MoCrC2S2 in P2/m was studied in PET-OMat-S (machine-learned potential), where its lowest optical phonon at the zone centre (negative if imaginary) equals -342.0 cm⁻¹.